DFT results

zinc selenide (P63/mmc, hexagonal) | BLYP | calculated band gap: 0.00 eV; vs experiment: ZnSe (F-43m): band gap = 2.58 eV (298 K, direct)